DFT results

At the HSE06 level, Y on Hf's site next to interstitial Cu in monoclinic HfO2 (space group P21/c) (charge -1, spin 1/2, about C1 symmetry, nucleus: Hf with 7 O at 2.08 to 2.27 Å and 1 Cu at 2.70 Å, 2.7 Å from the atom with the most spin) (remark: hardly checked against measurements for such a metal; this charge is never the stable one; the orbital term is left out, and may be large; the isotropic part lacks core polarization) shows a principal ¹⁷⁷Hf hyperfine value (smallest in size) of -4.11 MHz, a principal ¹⁷⁷Hf hyperfine value (middle in size) of -6.67 MHz and a principal ¹⁷⁷Hf hyperfine value (largest in size) of 7.38 MHz.